| Formula | Symmetry | System | Functional | Remark | Result |
|---|---|---|---|---|---|
| rhombohedral SrCaTi2F12 (strontium calcium titanium fluoride) | R-3m | - | PET-MAD-S 1.6 (machine-learned potential) | doubtful: the cell is unstable against strain in DFT | elastic constant C11 90.18 GPa; elastic constant C12 75.56 GPa; elastic constant C13 42.41 GPa; elastic constant C33 127.4 GPa; elastic constant C44 12.43 GPa |
| trigonal BaLaPd2Sb2 (barium lanthanum palladium antimonide) | P-3m1 | Bi_{Sb} center, site fraction 1/8 | r2SCAN+SOC | doubtful | density of states within about 0.4 eV of the Fermi level 0.418 states/eV per atom |
| tetragonal intermetallic TaMn5Al4 | P4/mmm | Re_{Mn} center (site 2 of 3), site fraction 1/20 | r²SCAN | doubtful: the cells may be in different spin or electronic states, so their differences needn't come from the stated change | density of states within about 0.4 eV of the Fermi level 0.602 states/eV per atom; spin polarisation near the Fermi level -24.76 %; net spin moment of the cell 51 μB |
| rhombohedral RbLi2InCl6 (rubidium lithium indium chloride) | R-3 | In_{i}[0] center, vs. pure elements, 30 atoms/cell | LDA | doubtful: it includes the strain energy of another functional's geometry | formation energy 0.91 eV |
| orthorhombic intermetallic Hf2ZrFe6Al3 | Immm | - | PBEsol+DMFT | - | largest lasting moment of a d shell in the paramagnet 0.480 μB; largest instantaneous moment of a d shell 1.732 μB; mass enhancement of the quasiparticles 1.554 |
| (101) tetragonal intermetallic MgSc5Pt4 surface | P4/mmm | 9.8 Å thin film | mBEEF | - | calculated band gap 0.00 eV |
| (010) monoclinic ordered Cd0.4Zn0.6S surface | Cm | 7.8 Å thin film | HISS | - | electron affinity 3.46 eV |
| Cu3Au-type TiPt3 | - | Y_{Ti} center, site fraction 1/8 | PBEsol | doubtful | substitution energy -0.64 eV |